DFT results

formula; method; remark; ΔrE for separately adsorbed species [eV]
the reaction Ni(CH2CHCH)* → Ni* + CH2CHCH* on Al/Ni-terminated NiAl(110); optB88-vdW//rev-vdW-DF2; this method puts whole depositions too far uphill; 0.48